DFT results

Within DFT (PBEsol), CrHgO₂ [R3̄m] (uudd state) is found to have an average nearest-neighbour interatomic distance of 2.116 angstrom.

Within r2SCAN meta-GGA, BaSrMg2Si2 [P4mm] (-3.6% uniaxial strain along [100], other dimensions held) is found to have an average nearest-neighbour interatomic distance of 2.941 angstrom, a shortest Si–neighbor distance in the first coordination shell of 2.731 angstrom and a first-shell Si bond distance (max.) of 2.822 angstrom.

VPt₄ [C2/m] (in the VAu₄ lattice) was studied in DFT (PBEsol), where its average nearest-neighbour interatomic distance equals 2.799 angstrom and its average Pt-site bond length (12 nearest neighbors) equals 2.855 angstrom.

Sn4Si3 [R3m] (+2% biaxial strain in the (0001) plane, other dimensions held) was studied in r2SCAN meta-GGA, where its average nearest-neighbour interatomic distance equals 2.621 angstrom, its shortest Sn–neighbor distance in the first coordination shell equals 2.617 angstrom and its first-shell Sn bond distance (max.) equals 2.855 angstrom.

C₆H₁₁NO₅ [P1] (+1.5% strain along [010], no Poisson relaxation) was studied in r²SCAN+D3(BJ), where its average nearest-neighbour interatomic distance equals 1.078 angstrom, its shortest N–neighbor distance in the first coordination shell equals 1.035 angstrom and its first-shell N bond distance (max.) equals 1.052 angstrom.

Within DFT (PBEsol), MnCu₅ [Cmmm] (in the MnNi₅ lattice) is found to have an average nearest-neighbour interatomic distance of 2.460 angstrom and an average Cu-site bond length (12 nearest neighbors) of 2.469 angstrom.

Within HSE06+D3, C₄H₁₀N₄O₂ [P2₁/c] (shear strain of +1.8% between the [010] and [001] directions) is found to have an average nearest-neighbour interatomic distance of 1.085 angstrom, a shortest H–neighbor distance in the first coordination shell of 0.991 angstrom and a first-shell H bond distance (max.) of 1.094 angstrom.

WSTe [Aem2] (in the HfSTe lattice) was studied in r²SCAN+rVV10, where its average nearest-neighbour interatomic distance equals 2.580 angstrom and its average W-site bond length (3 nearest neighbors) equals 2.459 angstrom.

BaFe2As4O14 [C2/c] (on the lattice of BaFe2P4O14) was studied in DFT (PBEsol), where its average nearest-neighbour interatomic distance equals 1.758 angstrom and its average As-site bond length (4 nearest neighbors) equals 1.699 angstrom.

ordered PdTe₀.₅Se₁.₅ [Pc] (under biaxial strain of +1.5% in the (010) plane, other dimensions fixed) was studied in rev-vdW-DF2, where its average nearest-neighbour interatomic distance equals 2.575 angstrom, its shortest Te–neighbor distance in the first coordination shell equals 2.653 angstrom and its first-shell Te bond distance (max.) equals 2.721 angstrom.

Within HSE06 hybrid DFT, Ba₂Si₃O₈ [C2/m] (in the Sr₂Si₃O₈ lattice) is found to have an average nearest-neighbour interatomic distance of 1.834 angstrom and an average Ba-site bond length (6 nearest neighbors) of 2.519 angstrom.

Within DFT (PBEsol), CoPt₇ [Fm3̄m] (under biaxial strain of +2% in the (001) plane, other dimensions fixed) is found to have an average nearest-neighbour interatomic distance of 2.770 angstrom, a shortest Pt–neighbor distance in the first coordination shell of 2.770 angstrom and a first-shell Pt bond distance (max.) of 2.797 angstrom.

ZrCo₂As₂ [P3̄m1] (in the ZrCo₂P₂ lattice) was studied in r2SCAN meta-GGA, where its average nearest-neighbour interatomic distance equals 2.280 angstrom and its average As-site bond length (4 nearest neighbors) equals 2.202 angstrom.

BaMg₆Cu₂Au₂ [Amm2] (in the BaMg₆Ag₂Au₂ lattice) was studied in r2SCAN meta-GGA, where its average nearest-neighbour interatomic distance equals 2.833 angstrom and its average Cu-site bond length (8 nearest neighbors) equals 2.814 angstrom.

Zr₃Mo₁₃ [Amm2] (in the V₃Mo₁₃ lattice) was studied in r2SCAN meta-GGA, where its average nearest-neighbour interatomic distance equals 2.663 angstrom and its avg. 1NN shell distance (Zr site) equals 2.799 angstrom.

Within r2SCAN meta-GGA, Fe₂MnNi [Fm3̄m] (in the Fe₂MnPt lattice) is found to have an average nearest-neighbour interatomic distance of 2.589 angstrom and an average Ni-site bond length (8 nearest neighbors) of 2.589 angstrom.

TiNbMo2N4 [P-3m1] (on the lattice of HfNbMo2N4) was studied in r2SCAN meta-GGA, where its average nearest-neighbour interatomic distance equals 2.172 angstrom and its average Ti-site bond length (6 nearest neighbors) equals 2.208 angstrom.

Mo₄ReS₉Te [Cm] (under biaxial strain of -2.4% in the (001) plane, other dimensions fixed) was studied in rVV10, where its average nearest-neighbour interatomic distance equals 2.439 angstrom, its shortest Re–neighbor distance in the first coordination shell equals 2.402 angstrom and its first-shell Re bond distance (max.) equals 2.429 angstrom.

Within r2SCAN meta-GGA, Sr3LiPd3 [Cmcm] (+3.6% shear strain between [010] and [100]) is found to have an average nearest-neighbour interatomic distance of 2.861 angstrom, a shortest Sr–neighbor distance in the first coordination shell of 3.060 angstrom and a first-shell Sr bond distance (max.) of 3.964 angstrom.

AlB₂ [P6/mmm] (+2% strain along [11̄00], no Poisson relaxation) was studied in r2SCAN meta-GGA, where its average nearest-neighbour interatomic distance equals 1.954 angstrom, its shortest B–neighbor distance in the first coordination shell equals 1.739 angstrom and its first-shell B bond distance (max.) equals 1.761 angstrom.

Ge₂Si [P6₃/mmc] (in the Ni₂Si lattice) was studied in r2SCAN meta-GGA, where its average nearest-neighbour interatomic distance equals 2.312 angstrom and its avg. 1NN shell distance (Ge site) equals 2.500 angstrom.

Sn₂TiO₄ [P4₂/mbc] (under biaxial strain of +4.5% in the (001) plane, other dimensions fixed) was studied in r2SCAN meta-GGA, where its average nearest-neighbour interatomic distance equals 2.033 angstrom, its shortest O–neighbor distance in the first coordination shell equals 1.989 angstrom and its first-shell O bond distance (max.) equals 2.291 angstrom.

Within r²SCAN+D3(BJ), SbSe [Imm2] (under biaxial strain of -4.5% in the (010) plane, other dimensions fixed) is found to have an average nearest-neighbour interatomic distance of 2.665 angstrom, a shortest Sb–neighbor distance in the first coordination shell of 2.665 angstrom and a first-shell Sb bond distance (max.) of 2.941 angstrom.

NiZnCl₆ [R3̄] (in the NiCuCl₆ lattice) was studied in r2SCAN meta-GGA, where its average nearest-neighbour interatomic distance equals 2.263 angstrom and its average Zn-site bond length (6 nearest neighbors) equals 2.443 angstrom.